First-principles data

harmonic transition-state theory on rev-vdW-DF2 gives HF* → F* + H* on O-precovered Rh(111) (11.9 O/nm²) (1.01 nm² cell) (remark: this method missed its lab check on clean surfaces' barriers) a base-10 logarithm of the forward reaction rate constant in s⁻¹ at 200 °C of 1.3, a base-10 logarithm of the forward reaction rate constant in s⁻¹ at 300 °C of 3.1, a base-10 logarithm of the forward reaction rate constant in s⁻¹ at 400 °C of 4.3, a lg(k_rev/s⁻¹) at 300 °C, site-normalised, unit coverages of 10.1 and a log10 γ (reaction probability per gas-phase collision with the surface, no blocking by the layer, 300 °C) of -9.9. B2GP-PLYP-D3(BJ)//ωB97X-D3(BJ) predicts that the gas-phase ion-pair formation e⁻ + EtCpH → C6H7⁺ (SMILES [CH2]C1=CC=CC1) + CH3⁻ + e⁻ (parent molecule: 1-ethylcyclopentadiene) (remark: not checked against measurements) has a 0 K thermochemical threshold energy of 9.75 eV.